Calculated properties

r2SCAN gives Ba₂LaCu₃O₇ (Pmmm, orthorhombic) a formation energy of -2.06 eV/atom. r2SCAN gives HfSn₃S₈ (I4̄2m, tetragonal) (remark: doubtful: it includes the strain energy of another functional's geometry) a formation energy of -0.62 eV/atom. PBE predicts that Sc4ZnPb (P-6m2) has a formation energy of -0.28 eV/atom. PBEsol predicts that SnSi₅Ge₆ (P3m1, trigonal) has a formation energy of 0.06 eV/atom. PBE gives GaAl₂ (Immm, orthorhombic) a formation energy of 0.03 eV/atom. LDA predicts that ordered LiTa₀.₅Nb₀.₅S₃ (P4/m, tetragonal) (remark: doubtful: it includes the strain energy of another functional's geometry) has a formation energy of -1.03 eV/atom. revPBE predicts that TaW₂Mo₂C₅ (P6̄m2, hexagonal) (P6̄m2 configuration, 13% heteroatomic pairs) (remark: doubtful: it includes the strain energy of another functional's geometry) has a formation energy of -0.20 eV/atom. PBE+D3(BJ) gives NbBr₅ (I4/m, tetragonal) a formation energy of -0.99 eV/atom. Experimentally, NbBr5 (phase not stated) has a formation enthalpy of -133.9 kcal/mol. rSCAN gives InGa3N4 (P3m1) (remark: doubtful: it includes the strain energy of another functional's geometry) a formation energy of -0.43 eV/atom. PBE+U predicts that Cs₄CaMn₃F₁₂ (R3̄m, rhombohedral) has a formation energy of -3.19 eV/atom. PET-OMat-S+D3(BJ) (machine-learned potential) predicts that CsHgBr3 (Pm-3m) has a formation energy of -1.26 eV/atom. PET-OMat-S (machine-learned potential) gives Co5Pt3Ni2 (P4/mmm) a formation energy of -0.02 eV/atom.